First-principles data

Calculations on orthorhombic BeZnTe₂ (Pmn2₁, #31) with DD-r2SCANH yield a theoretical largest spacing between adjacent energy levels near the Fermi level of 2.961 eV and a theoretical E_LUMO − E_HOMO of 2.961 eV.